B1 N1 in F-43m, cubic, beryllium-on-boron substitution paired with a beryllium-on-boron substitution (Be_B–Be_B), charge -1, spin 1/2, about C2v symmetry, nucleus: B with 4 N at 1.55 to 1.58 Å, 3.96 Å from the atom with the most spin, mean of 2 alike | HSE06 (remark: in a test radical the isotropic part was over 25% off the all-electron value) | isotropic ¹¹B hyperfine coupling constant: -1.38 MHz | dipolar hyperfine coupling T of ¹¹B (A∥ = a_iso + 2T): 1.57 MHz
4H-SiC, beryllium-on-silicon substitution paired with a boron-on-silicon substitution (Be_Si–B_Si), 4H polytype, charge 0, spin 1/2, on the hexagonal site of Si and the hexagonal site of Si, about C1 symmetry, nucleus: B with 4 C at 1.60 to 1.91 Å, part of the defect, 3.54 Å from the atom with the most spin | PBEsol on HSE06 geometries (remark: the cell is far too small for this state) | isotropic ¹¹B hyperfine coupling constant: -1.95 MHz | dipolar hyperfine coupling T of ¹¹B (A∥ = a_iso + 2T): 0.53 MHz | C_Q(¹¹B): 1.71 MHz | N↑ − N↓ in the atom's Voronoi cell: 0.004 electrons